DFT results

r2SCAN+U+rVV10 predicts that Pb2WF8 in P-1 has an electrons per atom (filled shells, Pb 6s) of 1.9, a band centre from the valence band top (filled shells, Pb 6s) of -5.93 eV, an electrons per atom (filled shells, Pb 6p) of 0.7, a band centre from the valence band top (filled shells, Pb 6p) of -4.90 eV, an electrons per atom (filled shells, W 5d) of 3.3 and a band centre from the valence band top (filled shells, W 5d) of -3.85 eV.
HSE06 gives hexagonal Fr₂OsO₃ in P6₃/mmc a theoretical least direct gap of 3.20 eV.
r2SCAN+U predicts that triclinic CsIn₂WF₈ in P1̄ has a net magnetic moment of 0.00 μB per atom.
r²SCAN gives triclinic Bi₄(BO₃)₄(O₂) in P1̄ an energy above hull of 90 meV/atom, a cohesive energy of 5.07 eV/atom, a density of 5.67 g/cm³ and a formation energy with spin-orbit coupling of -1.629 eV/atom.
r²SCAN predicts that LiCeZrS4 in Imma has a states at the Fermi level of 0.31 per eV per atom.
HSE06 gives LaSb3S6 in P21/m a theoretical band gap of 1.56 eV.
r2SCAN + SOC gives chalcopyrite-type zinc germanium phosphide a valence split off energy of 0.071 eV, a valence spin splitting of 0.00 meV and a conduction spin splitting of 0.00 meV.
r2SCAN+rVV10 gives monoclinic C₄H₈CuN₂O₄ in P2₁/c a mean Bader charge (N) of -1.14 e, a mean Bader charge (H) of 0.26 e, a mean Bader charge (Cu) of 1.16 e, a mean Bader charge (C) of 1.01 e and a mean Bader charge (O) of -1.25 e.